At the DFT-PBEsol level, trigonal MgZn2Se3 in P31m shows an average volume per atom of 23.6 Å³ per atom. According to revTPSS, tetragonal PbGaAlSe4 in P4/nbm has a calculated lowest direct bandgap of 1.539 eV. According to DFT-r2SCAN, Mg7ZnO8 in Cmmm has an average volume per atom of 9.3 Å³ per atom. According to DFT (LDA), trigonal WTi2SiC4 in P3m1 (remark: doubtful: it includes the strain energy of another functional's geometry) has a heat of formation of 0.08 eV/atom. At the DFT-HSE06 level, tetragonal Ta2V2WCr in P4mm (remark: without LO-TO splitting) shows a highest-frequency Γ mode without LO–TO splitting of 328 1/cm. At the DFT-HSE06 level, orthorhombic LaHf3 in Cmmm shows a heat of formation of 0.34 eV/atom. According to r2SCAN+D3(BJ), rhombohedral ordered MoS0.5SeTe0.5 in R3m (under biaxial strain of +2.4% in the (0001) plane) has an average volume per atom of 21.5 Å³ per atom. At the r2SCAN+rVV10 level, monoclinic AlB3N4 in Cm (+1.6% [100] uniaxial strain, lateral dimensions fixed) shows a calculated band gap of 3.14 eV. According to DFT-r2SCAN, Ag2Se in P212121 (remark: without LO-TO splitting) has a highest-frequency Γ mode without LO–TO splitting of 174 1/cm. According to MGGAC, orthorhombic Cs2AgAs in Cmcm (under biaxial strain of +1.5% in the (001) plane) has a calculated band gap of 1.50 eV. According to DFT-HSE06, trigonal ordered LiNbSe1.5S0.5 in P3m1 (under uniaxial strain of -3% in the [11-20] direction) has an a-axis length of 3.442 angstrom, a lattice parameter c of 13.49 angstrom, a ρ of 5.727 g/cc, an average nearest-neighbor distance ⟨dNN⟩ of 2.555 angstrom, a shortest Nb–neighbor distance in the first coordination shell of 2.489 angstrom and a maximum distance from Nb to its first-shell neighbors of 2.607 angstrom. According to DFT-PBEsol, magnesite (MgCO3) in R-3c has a lowest q = 0 optical phonon frequency ν_opt (minus sign if imaginary) of 213.2 1/cm, an average κL at 300 K of 15.72 W/mK, a κL perpendicular to c at 300 K of 15.72 W/mK, a lattice thermal conductivity κL along c at 300 K of 15.73 W/mK and an isotopically pure lattice thermal conductivity κ_pure at 300 K, averaged over x, y and z of 16.06 W/mK. Experiment gives it a thermal conductivity of 5.82 W/(m K) (magnesite, 298 K, natural), a thermal conductivity of 5.84 W/(m K) (magnesite, 293 K) and a thermal conductivity of 5.83 W/(m K) (magnesite, polycrystal, 298 K). At the PET-OMat-S (machine-learned potential) level, tetragonal PtNi2Ga3 in P4/mmm (remark: without LO-TO splitting) shows a highest-frequency Γ mode without LO–TO splitting of 199 1/cm. According to DFT-PBEsol, orthorhombic Nb5Cr in Cmmm (under biaxial strain of -2.4% in the (010) plane) has an average volume per atom of 16.3 Å³ per atom. At the DFT-r2SCAN level, HfTi5Mo2Ga4 in C2/m (+2.4% biaxial strain in the (001) plane) shows a maximum distance from Hf to its first-shell neighbors of 3.495 angstrom and an εzz (z normal to the (001) plane) of -1.688 %. At the PET-OMat-S (machine-learned potential) level, Ti4Ni3 in P6/mmm shows a heat of formation of -0.35 eV/atom. According to DFT (LDA), orthorhombic TiMo5CuAg in Pmm2 has a mean density of states in a window of roughly ±0.2 eV centred on EF of 1.112 states/eV per atom. According to DFT-PBEsol, tetragonal CuMn2InS4 in I-42m (cell parameters taken from CuMn2InSe4) has a lowest q = 0 optical phonon frequency ν_opt (minus sign if imaginary) of 69.27 1/cm. At the PET-OMAD-S+D3(BJ) (machine-learned potential) level, trigonal ordered Mg0.125Cd0.875S0.125Se0.875 in P3m1 (-1.5% equibiaxial strain in (0001), other strain components zero) shows an energy difference ΔE with respect to the unstrained lattice of 4.781 meV per atom and a mean in-plane stress (negative in compression) of -1.976 GPa. According to vdW-DF2, NiSi2 in Fm-3m (+1% uniaxial strain along [110]) (remark: without LO-TO splitting) has a highest-frequency Γ mode without LO–TO splitting of 271 1/cm. According to DFT-r2SCAN, trigonal V2Re in P-3m1 has an average volume per atom of 13.6 Å³ per atom. At the PET-OMat-S (machine-learned potential) level, monoclinic ordered Ba0.25Sr0.5Ca0.25S in P2/m shows a heat of formation of -2.10 eV/atom. At the DFT-PBEsol level, cubic Ba2AuAs in Fm-3m shows a calculated band gap of 0.45 eV. According to DFT-PBEsol, monoclinic CsKWO2F4 in Cm (under biaxial strain of -1.5% in the (001) plane) has an energy difference ΔE with respect to the unstrained lattice of 1.022 meV per atom and a mean in-plane stress (negative in compression) of -0.604 GPa.